Calculated properties

CaCo2SiP [I4mm] | MACE-MPA-0 (machine-learned potential) (remark: without LO-TO splitting) | top optical phonon: 339 cm⁻¹
(110)-oriented NaCl-type RaO surface, film 16.0 angstroms in thickness | GGA-PBEsol | surface energy: 0.61 J/m²
Y2FeC2 [C2/m], (001) surface, 22.5 Å film | MACE-MPA-0 (machine-learned potential) | surface energy: 1.76 J/m²
Zr12Mn2CuAu [#65] | r²SCAN | volume: 20.2 Å³ per atom
Ga2BN3 [Imm2], neutral N vacancy (next to 1 B), 30-atom cell, from the pure elements | GGA-PBEsol | defect formation energy: 3.63 eV
Cs2MoOF5 [#107] | GGA-PBEsol | largest spin moment on one atom: 0.414 μB
Sc3FeRu2Si3 [Amm2] | PBEsol+DMFT | calculated band gap: 0.00 eV
(10-10)-oriented Mg3Y3CuSi2 surface [#189], film 18.5 angstroms in thickness | r²SCAN | surface energy: 1.35 J/m²
RhPt5Pd4 [P4/mmm], (101) surface, 10.9 Å film | PET-MAD-S 1.6 (machine-learned potential) | surface energy: 1.98 J/m²
alpha-SrCN2, Pb atom occupying a Sr lattice site (Pb_Sr), 1 of 8 replaced | HSE | calculated widest gap near the Fermi level: 4.114 eV | calculated gap between filled and empty levels: 4.114 eV
ScCoFeGe2 [I-4m2] | HSE | density of states within about 0.2 eV of the Fermi level: 0.348 states/eV per atom
(100)-oriented NiTi surface [#11], film 11.3 angstroms in thickness | HSE (remark: doubtful: it includes the strain energy of another functional's geometry) | surface energy: 2.31 J/m²
AlPtPd2 [#12] | r²SCAN | density: 12.40 g/cm³ | mean distance to the nearest neighbour: 2.726 Å | mean distance from Al to its 12 nearest neighbours: 2.741 Å
Ra2TeF2 [#139], As atom occupying a Te lattice site (As_Te), 1 of 5 replaced | LDA (remark: doubtful: the cell's symmetry or starting geometry may have kept it from a lower structure) | substitution energy: 2.58 eV
(101)-oriented BaMgCu surface [#129], film 7.8 angstroms in thickness | SG4 | work function: 3.17 eV
YbOs2Si2 [#139] | MS-B86bl | density of states within about 0.4 eV of the Fermi level: 0.449 states/eV per atom
Pt3Ag3Te8 [#166], neutral Pt self-interstitial (Pt_i), 28 atoms per supercell | TASK | density of states within about 0.4 eV of the Fermi level: 0.416 states/eV per atom
MnFeSi2 [#225], In atom occupying a Si lattice site (In_Si), 1 of 16 replaced | LDA | density of states within about 0.4 eV of the Fermi level: 0.804 states/eV per atom
TaW3Se6Te2 [#25] | r2SCAN+D3(BJ) | energy of formation: -0.54 eV per atom
Sc2IrPt [#123] | HSE | mean Fermi velocity: 7.686 10⁵ m/s
SrNiSn3 [#107], Ca atom occupying a Sr lattice site (Ca_Sr), 1 of 5 replaced | r²SCAN | substitution energy: 0.40 eV
VPt4 [#87] | OFR2 (remark: doubtful: it includes the strain energy of another functional's geometry) | energy of formation: -0.38 eV per atom
(010)-oriented Y2CrMoCSi2 surface [#8], film 9.3 angstroms in thickness | r²SCAN | density of states within about 0.2 eV of the Fermi level: 0.438 states/eV per atom
LaBiO2Te [I4mm], (100) surface, 6.1 Å film | r2SCAN+D4 | ionization potential: 4.60 eV